DFT results

| crystal | case | functional | remark | Et − Ev (0/-1), In0.5Ga0.5As [eV] |
|---|---|---|---|---|
| As-site O near the Al2O3/In0.5Ga0.5As(001) interface with arsenic-terminated In0.5Ga0.5As | 4.4 Å into the In0.5Ga0.5As from interface 1, the upper As-terminated (001) face of In0.5Ga0.5As against Al2O3 | TASK | one site in one model; a metastable level in HSE06; includes a wider rearrangement of the stack; the same calculation in HSE06 missed its lab check | 0.26 |